Computed values

With r2SCAN meta-GGA, we obtain for neutral V_Ta in Al6TaTi (Cmmm, orthorhombic) (relative to the pure elements, supercell of 32 atoms) a formation energy of 2.41 eV.
Calculations on neutral Ni_i in CoNiSi4 (R-3m, rhombohedral) (relative to the pure elements, supercell of 24 atoms) with DFT (PBEsol) yield a formation energy of 0.50 eV.
Calculations on neutral C_i in hexagonal iron germanide (P6/mmm, hexagonal) (Ge-rich case, periodic cell with 36 atoms) with DFT (PBE) (remark: doubtful) yield a formation energy of 2.50 eV.
With DFT (PBE), we obtain for neutral V_Mg (site 2 of 2) in Mg2O6SiTi (R3, rhombohedral) (relative to the pure elements, supercell of 40 atoms) a formation energy of 8.23 eV.
With rev-vdW-DF2, we obtain for neutral V_Fe (next to 10 Fe and 4 Pt) in Fe6NiPt (P4/mmm, tetragonal) (relative to the pure elements, supercell of 32 atoms) (remark: doubtful: it includes the strain energy of another functional's geometry) a formation energy of 1.82 eV.
With r2SCAN meta-GGA, we obtain for a neutral Ge vacancy (site 2 of 2) in 4H-Ge (P63/mmc) (32-atom cell, from the pure elements) a formation energy of 2.54 eV.
With DFT-LDA, we obtain for neutral H_i in hexagonal lanthanum oxysulfide (relative to the pure elements, supercell of 30 atoms) (remark: doubtful: it includes the strain energy of another functional's geometry) a formation energy of 1.73 eV.
Calculations on neutral V_Sc (site 1 of 3) in AlN5Sc3Y (Cm, monoclinic) (relative to the pure elements, supercell of 50 atoms) with DFT (PBEsol) (remark: doubtful) yield a formation energy of 9.08 eV.
Calculations on neutral V_Pa in protactinium tetrabromide (PaBr4) (I41/amd, tetragonal) (Br-rich case, periodic cell with 30 atoms) with r2SCAN meta-GGA (remark: doubtful: it includes the strain energy of another functional's geometry) yield a formation energy of -3.50 eV.
Calculations on a neutral Ga vacancy in GaAlN2 (P3m1) (36-atom cell, from the pure elements) with SevenNet-l3i5 (machine-learned potential) yield a formation energy of 7.54 eV.
With MACE-MPA-0+D3(BJ) (machine-learned potential), we obtain for neutral Ga_Te (site 1 of 3) in Ga4SeTe3 (P3m1, trigonal) (+2.25% biaxial (0001) strain, 32-atom supercell, elemental reference states) a formation energy of 1.79 eV.
With PET-MAD-S 1.6+D3(BJ) (machine-learned potential), we obtain for neutral Sb_Se in Sb2Se2Te (R-3m, rhombohedral) (relative to the pure elements, supercell of 35 atoms) a formation energy of 0.65 eV.
Calculations on neutral V_Sr in cubic strontium titanate (relative to the pure elements, supercell of 40 atoms) with optB86b-vdW (remark: doubtful: it includes the strain energy of another functional's geometry) yield a formation energy of 8.98 eV.
Calculations on neutral V_Nb in AsCNb2 MAX phase (relative to the pure elements, supercell of 32 atoms) with DFT (PBEsol) yield a formation energy of 3.47 eV.
Calculations on neutral Si_Ge (site 2 of 2) in Ge2N4Si (Cc, monoclinic) (relative to the pure elements, supercell of 28 atoms) with DFT (PBEsol) yield a formation energy of -2.48 eV.
Calculations on a neutral F vacancy in Pb2F2ClBr (P4mm) (24-atom cell, from the pure elements) with SevenNet-l3i5 (machine-learned potential) yield a formation energy of 4.13 eV.
Calculations on neutral O_i in Al2NP (R3m, rhombohedral) (28-atom supercell, -1.5% in-plane biaxial strain, (0001)-oriented in the ordered crystal's frame, pure-element reservoirs) with DFT (PBE) (remark: doubtful: it includes the strain energy of another functional's geometry) yield a formation energy of -1.77 eV.
With DFT (PBEsol), we obtain for neutral V_Al in AlInN2 (I-42d, tetragonal) (relative to the pure elements, supercell of 32 atoms) (remark: doubtful: it includes the strain energy of another functional's geometry) a formation energy of 9.40 eV.
With MACE-MPA-0 (machine-learned potential), we obtain for neutral Te_Nb in HfNbTe4 (P-6m2, hexagonal) (relative to the pure elements, supercell of 24 atoms) (remark: doubtful: it includes the strain energy of another functional's geometry) a formation energy of 2.19 eV.
Calculations on neutral V_Ge in β-germanium nitride (P63/m, hexagonal) (N-rich case, periodic cell with 28 atoms) with vdW-DF-cx (remark: doubtful: it includes the strain energy of another functional's geometry) yield a formation energy of 8.78 eV.
Calculations on neutral V_S (site 3 of 3) in S3SeSnTi (P3m1, trigonal) (relative to the pure elements, supercell of 24 atoms) with DFT-LDA (remark: doubtful: it includes the strain energy of another functional's geometry) yield a formation energy of 2.27 eV.
Calculations on neutral V_C in C3NZr4 (Pm-3m, cubic) (relative to the pure elements, supercell of 32 atoms) with MACE-MPA-0 (machine-learned potential) yield a formation energy of 1.14 eV.
With DFT (PBE), we obtain for neutral Ni_Pd in Ni2Pd (P-3m1, trigonal) (Pd-rich case, periodic cell with 27 atoms) a formation energy of -0.20 eV.
With DFT (PBE), we obtain for neutral V_Hf (site 2 of 3) in CHf2N (C2/m, monoclinic) (relative to the pure elements, supercell of 24 atoms) a formation energy of 5.98 eV.
With PET-OMat-S (machine-learned potential), we obtain for neutral V_Mo in C5MoSi4 (P3m1, trigonal) (relative to the pure elements, supercell of 40 atoms) a formation energy of 2.65 eV.
Calculations on neutral V_Cu in C16 Al2Cu (Al-rich case, periodic cell with 24 atoms) with DFT (PBEsol) yield a formation energy of 0.62 eV.
Calculations on neutral V_In (site 3 of 3) in As5Ga3In3P (P3m1, trigonal) (relative to the pure elements, supercell of 36 atoms) with DFT (PBE) (remark: doubtful) yield a formation energy of 2.71 eV.
With MACE-MPA-0 (machine-learned potential), we obtain for a neutral P vacancy in ZrP (Fm-3m) (32-atom cell, P-rich) a formation energy of 2.57 eV.
Calculations on neutral B_i in Ni2Th (Fd-3m, cubic) (Th-rich case, periodic cell with 24 atoms) with DFT (PBEsol) yield a formation energy of 0.52 eV.
With rSCAN, we obtain for neutral V_Nb in bcc niobium (relative to the pure elements, supercell of 32 atoms) (remark: doubtful: it includes the strain energy of another functional's geometry) a formation energy of 2.61 eV. Experimentally, Nb (Im-3m) has a vacancy formation energy of 2.6 eV (monovacancy formation enthalpy, positron annihilation).
With MACE-MPA-0 (machine-learned potential), we obtain for neutral V_Zr in ferroelectric orthorhombic zirconia (O-rich case, periodic cell with 24 atoms) a formation energy of 4.52 eV.
With PET-OMat-S (machine-learned potential), we obtain for neutral V_Ge (site 2 of 5) in Ge5Si2Sn (R3m, rhombohedral) (relative to the pure elements, supercell of 32 atoms) a formation energy of 2.37 eV.